First-principles data

ordered Zr₀.₅Ti₀.₅PtSi in Pmc2₁, Pt-site Cu (next to 2 Pt, 4 Si, 4 Ti and 2 Zr), 1 in 8
functional: OFR2
remark: doubtful: it includes the strain energy of another functional's geometry
ΔE_sub: 1.55 eV